Computed values

Crystal & Symmetry & Case & Method & Remark & Cell volume per atom [Å3/atom] \\
\hline
ordered W$_{0.75}$Mo$_{0.25}$Se$_2$ & P$\bar{6}$m2 & - & GFN1-xTB (tight binding) & doubtful: it relaxed to a cell whose proportions differ from the given one's by over 8% & 19.0 \\
Ni$_2$Ge$_3$O$_8$ & C2/m & - & SOGGA & - & 10.1 \\
Mg$_3$Zn$_4$S$_5$Se$_2$ & R3m & - & GGA-PBEsol & - & 21.5 \\
MgGaAlSeS$_2$Te & P1 & -0.8% biaxial strain in the (001) plane & PET-OMat-S+D3(BJ) (machine-learned potential) & - & 24.6 \\